Computed values

[r2SCAN-L] MgLa3Fe (space group Pm-3m): density of states within about 0.2 eV of the Fermi level = 1.120 states/eV per atom
[hybrid DFT (HSE06)] PbHgS₂ (space group P4/mmm, tetragonal), keeping the PbCdS₂ lattice: density of states within about 0.2 eV of the Fermi level = 0.158 states/eV per atom, mean Fermi velocity = 8.543 10⁵ m/s